Within r2SCAN + Landauer transport, the bcc Mo Σ5 (310)[001] symmetrical tilt grain boundary containing W (substituting for Mo, 1.27 solute atoms per nm²) (remark: this method missed its lab check on pure metals' clean boundaries; the solute hardly binds there; the solute's site lies off the boundary plane; may not be converged) is found to have a RA_doped − RA_clean of 0.003 fΩ m², a RA product of 0.671 fΩ m², an average probability of electron reflection of 45.2 % and a Landauer conductance per unit cross-sectional area of 0.6728 ×10¹⁵ S/m².